Calculated properties

- NiPd₅Se (space group P4/mmm): r²SCAN computed band gap 0.00 eV
- TcAs₄ (space group P1̄): HSE computed band gap 0.95 eV